Calculated properties

When rock salt scandium monoselenide (+2.4% uniaxial strain along [111], other dimensions held) is calculated with PBE (remark: without LO-TO splitting), the highest optical phonon frequency at Γ is 217 1/cm.
We ran r2SCAN on Rb2ZnCoCl6 (space group P-3m1) and found that its formation energy from the elements is -1.6 eV per atom.